Simulation summary

crystal  space group  system  functional  remark  result
amorphous InGaZnO4 of low density (4.75 g/cm³)  -  O atom (neighbours Ga at 1.82 Å (which has 3 O), Ga at 1.84 Å (4 O), In at 2.27 Å (5 O); 3.22 Å from the defect) at an O vacancy (charge +1; the missing O was bonded to 1 In, 2 Ga and 1 Zn; nearest metals Ga at 1.9 Å, Ga at 2.1 Å, In at 2.3 Å, Zn at 2.5 Å and Ga at 2.9 Å)  LAK on r2SCAN geometries  a learned potential made the glass; this form is never the stable one in HSE06  s-channel spin population in the atom's projector augmented-wave sphere 0.007 electrons; l = 1 projected spin population in the atom's PAW augmentation sphere 0.058 electrons
surface-fluorinated (-111)-oriented monoclinic HfO2 (fluorine areal density 18.3 nm⁻²)  -  surface O atom (bonded to 3 Hf; 3.2 Å below the adsorbate-free surface's top heavy atom; one of 2 alike) beside intact adsorbed SiMe3(NMe2), coverage 0.76 per nm²  r2SCAN ΔSCF on r2SCAN+rVV10 geometries  its lab check passed, but had no case like this; the surface is metastable, as it has a lower form; a bond of the surface opens  O 1s core-level binding energy (CLBE, from the surface's pre-adsorption vacuum level, aligned to one measured peak) 537.53 eV; O 1s CLS relative to the substrate component -0.31 eV; initial-state contribution to the O 1s core-level shift relative to the substrate peak -0.34 eV; O 1s XPS shift due to final-state effects, measured from the substrate's own peak 0.03 eV
alpha-Al2O3  -  Cu interstitial defect, charge 0, spin 1/2, about C1 symmetry, nucleus: O with 4 Al at 1.89 to 2.03 Å and 1 Cu at 2.33 Å, 3.7 Å from the atom with the most spin  r2SCAN on HSE06 geometries  this charge is never the stable one  electric quadrupole interaction constant eQV_zz/h of O-17 2.02 MHz; net unpaired spin inside the atomic Voronoi polyhedron 0.016 electrons
the reaction Ru(CH3)Cp(CO)2* + O* → Ru(cyclo[CCHCHCHCH])(CH3)(CO)2* + OH* on Ru(0001)  -  -  rev-vdW-DF2  this method missed its lab check  barrier height from the separately adsorbed reactants 1.20 eV
fragmentation of an isolated Ru(CO)(PH3) molecule into Ru(PH3)⁻ and CO upon electron attachment  -  -  PBE0-D3(BJ)//ωB97X-D3(BJ)  not checked against measurements; a ground state's spin is unsure  thermochemical onset at 0 K 1.70 eV
SiO2 (amorphous, Si-CH3 coverage 4.1 nm⁻²)  -  etch step (*O)3Si(CH3) + H2O(g) → (*O)3Si(OH) + CH4(g) (H2O replacing CH3), at the Si that starts bonded to O at 1.61, O at 1.64, O at 1.66 and C at 1.84 Å, whose 1.84 Å bond breaks, 1.45 nm² cell  HSE06-D3(BJ)//r2SCAN+rVV10 with a CCSD(T) cluster correction  r2SCAN+rVV10 missed its lab check on barriers; may include the release of crowding strain; one patch of a glass that a learned potential made; one site of one small amorphous model  E(TS) − E(adsorbed reactants) 2.43 eV; E(TS) − E(separated reactants) 2.07 eV; reverse activation barrier with respect to the adsorbed final state 3.42 eV
thiophene adsorbed on bare NiAl(110)  -  coverage 1.08 per nm², intact  r2SCAN+rVV10  this method missed its lab check  adsorption energy, defined as E(adsorbate/surface) − E(surface) − E(free adsorbate) -0.73 eV
the reaction Mo((CH3)3CN)2(N(CH3)2)2* → Mo((CH3)3CN)2(CH3NCH2)(N(CH3)2)* + H* on Mo(110)  -  -  harmonic transition-state theory on optB88-vdW//rev-vdW-DF2  the same calculation in rev-vdW-DF2 missed its lab check on barriers  base-10 logarithm of the forward reaction rate constant in s⁻¹ at 200 °C 9.2; base-10 logarithm of the forward reaction rate constant in s⁻¹ at 300 °C 9.8; base-10 logarithm of the forward reaction rate constant in s⁻¹ at 400 °C 10.3; log10 of the reverse rate constant in s⁻¹ at 300 °C, per site at unit coverages 0.4; log10 of the reaction probability per incident gas molecule at 300 °C 0.0
Rh  Fm-3m, #225  Rh-site Au impurity at the 60° dislocation (b = 1/2⟨110⟩), Burgers vector 1/2⟨110⟩, line along ⟨110⟩, glide plane (111), one defect per 8.0 Å of line  r2SCAN on PBEsol geometries  this method missed its lab check in other metals  binding energy to the dislocation (positive = attractive) 0.47 eV
YAl3N4  Cm  interstitial B, an ordered alloy  DFT-r2SCAN  -  Q_Bader(B), q = +1 0.56 e; Q_Bader(B), q = 0 0.04 e; Q_Bader(B), q = -1 -0.56 e; Q_Bader(B), q = -2 -1.21 e
Si-I  -  B-As pair (B_{Si}–As_{Si}), charge 0, C3v symmetry, local vibrational mode: the highest of 2, 2-fold degenerate  HSE06 at r2SCAN's lattice  -  harmonic vibrational frequency (64-site supercell, single k-point) 636 cm⁻¹
surface reaction SiH3_ads → SiH2_ads + H_ads on single-crystal Ir(111)  -  -  harmonic transition-state theory on RPBE//rev-vdW-DF2  no saddle was found on the path  base-10 logarithm of the forward reaction rate constant in s⁻¹ at 200 °C 13.0; base-10 logarithm of the forward reaction rate constant in s⁻¹ at 300 °C 13.1; base-10 logarithm of the forward reaction rate constant in s⁻¹ at 400 °C 13.1; log10 of the reverse rate constant in s⁻¹ at 300 °C, per site at unit coverages 5.3